formula	symmetry	system	theory	remark	result
gas-phase ion-pair formation e⁻ + MnCp(CO)2(PH3) → Mn(CO)2(PH3)⁺ + Cp⁻ + e⁻	-	-	PBE0-D3(BJ)//ωB97X-D3(BJ)	not checked against measurements; the double hybrid and the other functionals disagree	E<sub>th</sub> (thermochemical, 0 K) 8.37 eV
H diffusion along the Σ3 (112)[1-10] symmetric tilt grain boundary in bcc W	-	-	DFT (PBEsol)	the same calculation in r2SCAN missed its lab check	H interstitial migration barrier along [1-10] 0.55 eV; H interstitial migration barrier along [11-1] 0.60 eV
H-covered GaN(0001)-2×2 with N adatoms	-	reaction Zn(C2H5)2(g) + H* → ZnC2H5* + C2H6(g) (exchange with a surface group; the molecule's C atom bonds to the surface group's H atom, and the rest of the molecule stays on the surface) at a surface N adatom, 1.05 nm² cell	transition-state theory on rev-vdW-DF2//r2SCAN+rVV10	not checked against measurements; a lower path may exist	log10 of the gas-surface reaction rate in s⁻¹ per free site at a reactant gas pressure of 1 Torr and 700 °C -3.0; log10 of the gas-surface reaction rate in s⁻¹ per free site at a reactant gas pressure of 1 Torr and 900 °C -2.1; log10 of the gas-surface reaction rate in s⁻¹ per free site at a reactant gas pressure of 1 Torr and 1100 °C -1.4; log10 of the rate coefficient in s⁻¹ for crossing the barrier out of the adsorbed state at 700 °C 6.3; log10 of the rate coefficient in s⁻¹ for crossing the barrier out of the adsorbed state at 900 °C 7.5; log10 of the rate coefficient in s⁻¹ for crossing the barrier out of the adsorbed state at 1100 °C 8.3
intermetallic RuAl	Pm-3m, no. 221	Zr substitutional on Al, rich limits from the elemental reference phases or the onset of spontaneous vacancy formation, neglecting secondary compound phases	DFT (r2SCAN)	not checked against measurements	heat of solution of bulk zirconium at the Ru-rich limit -1.43 eV; heat of solution of bulk zirconium at the Al-rich limit -0.01 eV
the gas-phase ligand exchange HfH(CH3O)3 + AlH3 → HfH2(CH3O)2 + AlH2(CH3O)	-	-	ωB97X-D3(BJ)	-	r(Hf–O) of the reacting bond in the first reactant 1.92 Å; Mayer bond order (MBO) of the reactive Hf–O bond in the first reactant 1.02; q<sub>Hirshfeld</sub>(Hf) in the first reactant 0.79 e; second reactant's reacting Al–H bond length 1.59 Å; Al–H Mayer bond order in the second reactant (reacting bond) 0.95; Hirshfeld charge of the aluminum atom in the second reactant 0.49 e
amorphous In-Ga-Zn oxide (In:Ga:Zn = 1:1:4)	-	interstitial H (charge 0; as H on metal; nearest metals Zn at 1.8 Å, Zn at 2.1 Å, Ga at 2.4 Å, Zn at 2.4 Å and Zn at 2.9 Å)	hybrid DFT (HSE06)	not checked against measurements; a learned potential made the glass	energy relative to the mean of the two neighbouring charge states, positive if this form is never stable, counting only the hydride at -1 1.86 eV
anatase TiO<sub>2</sub>(001) hydroxylated to 4.7 terminal OH groups/nm²	-	Ti atom (in C3H8O2Ti; bonded to 2 O, and to 2 O of the surface) of the adsorbed product of the step (O)2Ti(OiPr)2* + H2O → (O)2Ti(OH)(OiPr)* + iPrOH (earlier: Ti(OiPr)4 binds at O-H and loses OiPr as iPrOH, then the grafted group loses OiPr as iPrOH to another O-H), at a coverage of 0.78/nm²	r2SCAN ΔSCF on r2SCAN+rVV10 geometries	its lab check passed, but had no case like this; the real surface's full reconstruction is left out; its calibration, in a metal, may not carry over; the product may have lower forms; less sure for a transition metal in a compound	Ti 2p3/2 core-level binding energy (CLBE, from the surface's pre-adsorption vacuum level, aligned to one measured peak) 462.77 eV
step H<sub>2</sub>O* → OH* + H* on TMM-precovered Ru(10-15) (2.2 TMM/nm²)	-	1.35 nm² cell, tmm: trimethylenemethane	harmonic transition-state theory on RPBE//rev-vdW-DF2	the layer has a lower arrangement that the search missed; counts from the reactant's rearranged layer; the search may have missed a lower arrangement of the layer; any barrier to entering the layer is left out	log₁₀ of the reaction probability per gas-surface collision at 300 °C, without blocking by the layer -7.2